At the r2SCAN meta-GGA level, H9Mn2Rb3 (space group #167) shows a CBM effective mass of 13.00 m0.